Simulation summary

Pd3Bi2Te2 in #12 was studied in r2SCAN+rVV10, where its a-axis plasma frequency equals 3.50 eV, its ωp (E ∥ b) equals 3.27 eV, its c-axis plasma frequency equals 3.35 eV and its maximum plasma frequency over all directions equals 3.54 eV.
Within r2SCAN+rVV10, CdIn2Se2S2 in F-43m is found to have a calculated band gap of 1.1 eV. As measured, CdIn2Se2S2 (phase not stated) has a band gap of 1.95 eV (298 K).
Mg3MoN4 in Pmn21 was studied in r2SCAN+rVV10, where its mass density equals 3.68 g/cm3, its energy above the convex hull of competing phases equals -62 meV/atom and its cohesive energy Ec equals 4.86 eV atom⁻¹.
Within DFT-r2SCAN, MgMnTe2 in #115 is found to have a ΔHf of -0.8 eV atom⁻¹.